Calculated properties

compound, system, theory, remark, distance between the niobium solute and its closest nitrogen neighbor [angstrom], distance between the niobium solute and its closest copper neighbor [angstrom], Bader charge of the Nb solute [e], niobium solute atomic volume from Voronoi analysis [Å^3]
Nb at the coincidence interface of Cu(111) with N-terminated WC-type TaN(0001), "most stable site, one solute atom per 0.66 nm², matched at 4:3 surface cells, rotated by 30°, TaN strained by -0.6% and -0.6%", r²SCAN, "an idealized interface, with no sites tried inside the TaN; the two sides sheared, so it depends on the coverage", 1.99, 2.58, 1.79, 11.2